[DFT (PBEsol)] tetragonal Hf-Ti-Rh compound HfTiRh6 (No. 123), (001) in-plane biaxial strain of +1.2%: average DOS within approximately ±0.2 eV of the Fermi level = 0.938 states/eV per atom, total energy per atom referenced to zero strain = 4.704 meV per atom, mean in-plane normal stress in the tension-positive convention = 4.253 GPa
[DFT (PBEsol)] hexagonal CSbV2 (No. 194), (0001) in-plane biaxial strain of +3%: average DOS within approximately ±0.2 eV of the Fermi level = 0.965 states/eV per atom, total energy per atom referenced to zero strain = 21.60 meV per atom, mean in-plane normal stress in the tension-positive convention = 8.779 GPa
[DFT (PBEsol)] monoclinic Fe-Mn-Pd compound Fe2Mn3Pd4 (No. 12) (remark: not the ground state): average DOS within approximately ±0.2 eV of the Fermi level = 0.958 states/eV per atom, spin polarization P close to the Fermi level = -58.73 %, largest atomic spin magnetic moment = 3.657 Bohr magnetons
[HSE06 hybrid DFT] monoclinic Ir-Mn-Ag compound IrMn3Ag2 (No. 6), (001) in-plane biaxial strain of -2%: average DOS within approximately ±0.2 eV of the Fermi level = 0.387 states/eV per atom, spin polarization P close to the Fermi level = -16.31 %, largest atomic spin magnetic moment = 4.513 Bohr magnetons
[HSE06 hybrid DFT] tetragonal Sc2CuO4 (scandium copper oxide) (No. 139): average DOS within approximately ±0.2 eV of the Fermi level = 0.068 states/eV per atom
[MS-PBEl] monoclinic Mg2ZrVN4 (magnesium zirconium vanadium nitride) (No. 10): average DOS within approximately ±0.2 eV of the Fermi level = 0.368 states/eV per atom
[r2SCAN+rVV10+SOC] 1T-MoS2 (No. 164), under 2 GPa pressure: average DOS within approximately ±0.2 eV of the Fermi level = 0.412 states/eV per atom
[r2SCAN+rVV10] Co3PdNi2 (P2/m): average DOS within approximately ±0.2 eV of the Fermi level = 0.702 states/eV per atom, spin polarization P close to the Fermi level = -62.26 %, largest atomic spin magnetic moment = 2.049 Bohr magnetons
[r2SCAN meta-GGA] Y3PbC (Pm-3m), +0.8% biaxial strain in the (110) plane: average DOS within approximately ±0.2 eV of the Fermi level = 0.463 states/eV per atom, total energy per atom referenced to zero strain = 1.661 meV per atom, mean in-plane normal stress in the tension-positive convention = 1.455 GPa
[r2SCAN meta-GGA] URhIn (P-62m): average DOS within approximately ±0.2 eV of the Fermi level = 1.138 states/eV per atom, spin polarization P close to the Fermi level = 39.87 %, largest atomic spin magnetic moment = 2.265 Bohr magnetons
[DFT (PBEsol)] tetragonal C2GeMn6Si (No. 121), (001) in-plane biaxial strain of +3% (remark: doubtful): average DOS within approximately ±0.2 eV of the Fermi level = 0.533 states/eV per atom, spin polarization P close to the Fermi level = -6.39 %, largest atomic spin magnetic moment = 1.634 Bohr magnetons, total energy per atom referenced to zero strain = 28.68 meV per atom, mean in-plane normal stress in the tension-positive convention = 13.99 GPa
[HSE06 hybrid DFT] orthorhombic Mn-Fe-Pt-Ni compound Mn2Fe3Pt2Ni (No. 25), under 9 GPa pressure (remark: not the ground state; doubtful: it relaxed to a cell whose proportions differ from the given one's by over 8%): average DOS within approximately ±0.2 eV of the Fermi level = 0.226 states/eV per atom, spin polarization P close to the Fermi level = -13.60 %, largest atomic spin magnetic moment = 4.156 Bohr magnetons
[DFT (PBEsol)] Sr2CuGa (R3m): average DOS within approximately ±0.2 eV of the Fermi level = 0.836 states/eV per atom, Fermi velocity averaged over the Fermi surface = 3.006 10⁵ m/s
[AM05] Cr3Si-type AlNb3, under 3 GPa pressure: average DOS within approximately ±0.2 eV of the Fermi level = 1.482 states/eV per atom
[DFT-LDA] hexagonal Fe-Co-Pt compound FeCoPt (No. 194), under 6 GPa pressure: average DOS within approximately ±0.2 eV of the Fermi level = 0.672 states/eV per atom, spin polarization P close to the Fermi level = -37.49 %, largest atomic spin magnetic moment = 2.600 Bohr magnetons, orbital magnetic moment μ_L of the most magnetic species = 0.069 Bohr magnetons
[WC] tetragonal Mn-Ni-Ga compound MnNi6Ga (No. 123): average DOS within approximately ±0.2 eV of the Fermi level = 0.909 states/eV per atom, spin polarization P close to the Fermi level = -19.69 %, largest atomic spin magnetic moment = 2.974 Bohr magnetons
[HSE06 hybrid DFT] Sc2C (P-3m1), at 8 GPa: average DOS within approximately ±0.2 eV of the Fermi level = 0.459 states/eV per atom, Fermi velocity averaged over the Fermi surface = 2.711 10⁵ m/s
[r2SCAN meta-GGA] tetragonal AgCu2GaTe4 (silver copper gallium telluride) (No. 121), +2% (001) biaxial strain, out-of-plane dimension fixed: average DOS within approximately ±0.2 eV of the Fermi level = 0.634 states/eV per atom, total energy per atom referenced to zero strain = 7.309 meV per atom, mean in-plane normal stress in the tension-positive convention = 1.995 GPa
[MGGAC] ErIrSi3 (I4mm), +1.6% uniaxial strain along [001]: average DOS within approximately ±0.2 eV of the Fermi level = 1.088 states/eV per atom, spin polarization P close to the Fermi level = -80.22 %, largest atomic spin magnetic moment = 2.626 Bohr magnetons
[HSE06 hybrid DFT] Ga2Sb2Se3Te3 (Imm2): average DOS within approximately ±0.2 eV of the Fermi level = 0.329 states/eV per atom
[r2SCAN-L] MgCu2-type Ni2Sc, uniaxial [001] strain of -2%: average DOS within approximately ±0.2 eV of the Fermi level = 0.715 states/eV per atom
[WC] Ni5Ge2Si3 (P2/m): average DOS within approximately ±0.2 eV of the Fermi level = 0.409 states/eV per atom
[r2SCAN+SOC] hexagonal K-Cd compound K2Cd (No. 191), in the K2Ag lattice (remark: doubtful): average DOS within approximately ±0.2 eV of the Fermi level = 0.749 states/eV per atom, Fermi velocity averaged over the Fermi surface = 4.891 10⁵ m/s
[PBEsol+SOC] tetragonal Fe-Ru-In compound FeRu4In5 (No. 123): average DOS within approximately ±0.2 eV of the Fermi level = 1.124 states/eV per atom, largest atomic spin magnetic moment = 2.169 Bohr magnetons, max. abs. orbital moment on a single atom = 0.126 Bohr magnetons